- dissociation of adsorbed CH₂CF₂ into adsorbed CHCF₂ and H on Rh(100): harmonic transition-state theory on rev-vdW-DF2 (remark: this method missed its lab check on barriers) log10 of the forward rate constant in s⁻¹ at 200 °C 8.7, log10 of the forward rate constant in s⁻¹ at 300 °C 9.4, log10 of the forward rate constant in s⁻¹ at 400 °C 9.9, log10 of the reverse rate coefficient in s⁻¹ per surface site at 300 °C, for unit coverages of the reacting species 8.2, log10 of the fraction of gas-phase collisions with the surface that lead to reaction at 300 °C 0.0
- reaction Ru(dmpd)2* + O* → Ru(dmpd)* + CH3C(CH2)CHC(CH3)CH2O* on Ru(0001), dmpd: 2,4-dimethylpentadienyl: harmonic transition-state theory on rev-vdW-DF2 (remark: this method missed its lab check on barriers; the path may rise further; only an estimate, as no saddle converged) log10 of the forward reaction rate per site in s⁻¹ at unit coverages and 200 °C 10.7, log10 of the forward reaction rate per site in s⁻¹ at unit coverages and 300 °C 10.8, log10 of the forward reaction rate per site in s⁻¹ at unit coverages and 400 °C 10.9, log10 of the reverse rate coefficient in s⁻¹ per surface site at 300 °C, for unit coverages of the reacting species -5.0
- the reaction BI3* → BI2* + I* on Mo(110): harmonic transition-state theory on rev-vdW-DF2 (remark: this method missed its lab check on barriers; no saddle, as the path falls straight to the products; a reactant or product has no intact minimum; further bonds break past the saddle) log10 of the forward rate constant in s⁻¹ at 200 °C 12.7, log10 of the forward rate constant in s⁻¹ at 300 °C 12.8, log10 of the forward rate constant in s⁻¹ at 400 °C 12.8, log10 of the fraction of gas-phase collisions with the surface that lead to reaction at 300 °C 0.0
- decomposition of chemisorbed or physisorbed CH3NHCH2 to surface-bound CH3NHCH and H on Co/Si-terminated CoSi2(110): harmonic transition-state theory on optB88-vdW//rev-vdW-DF2 (remark: the same calculation in rev-vdW-DF2 missed its lab check on barriers; the barrier may be too low, as DFT didn't follow the whole path) log10 of the forward rate constant in s⁻¹ at 200 °C 1.3, log10 of the forward rate constant in s⁻¹ at 300 °C 3.4, log10 of the forward rate constant in s⁻¹ at 400 °C 4.9, log10 of the reverse rate coefficient in s⁻¹ per surface site at 300 °C, for unit coverages of the reacting species 6.0